Calculated properties

When the recoil ejection of RuCl from the surface of initially clean Ru(0001) with 4.0 Cl atoms added per nm² (kick along the outward normal to the group fragment of 1 Ru and 1 Cl as a whole with ligands that it shared with its neighbours, which has 9 Ru-Ru and 2 Cl-Ru bonds to the surface and whose Ru lies 1.95 Å below the highest atom, 0.76 nm² cell at 0 K, one trajectory after a recoil of 9.425 eV) is calculated with r2SCAN molecular dynamics, the magnetic moment within the fragment of 1 Ru and 1 Cl's atomic spheres (at 15.32 fs) is 0.00 μB, the magnetic moment within the fragment of 1 Ru and 1 Cl's atomic spheres (at 31.47 fs) is 2.20 μB, the magnetic moment within the fragment of 1 Ru and 1 Cl's atomic spheres (at 48.91 fs) is 2.70 μB, the magnetic moment within the fragment of 1 Ru and 1 Cl's atomic spheres (at 69.03 fs) is 2.94 μB, the magnetic moment within the fragment of 1 Ru and 1 Cl's atomic spheres (at 88.5 fs) is 3.15 μB and the magnetic moment within the fragment of 1 Ru and 1 Cl's atomic spheres (at 119.14 fs) is 3.28 μB.